Simulation summary

a mean-field microkinetic model on r²SCAN+rVV10//rev-vdW-DF2 (worse than guessing on published processes) gives thermal ALD of Ir on Ir(211) from Ir(MeCp)(chd), then O2, then H2 (doses: 10 Pa for 2 s then 100 Pa for 10 s then 100 Pa for 10 s, with 5 s purges, chd: 1,3-cyclohexadiene) (remark: this model missed its lab check; every site acts as a step edge in the model; the precursor already loosens a ligand as it lands; the model has no sink for the precursor's carbon, so any that stays limits growth; no sign that the precursor is stable; the window has gaps) an upper temperature limit of the ALD window (scanned from 50 to 400 °C) of 400 °C.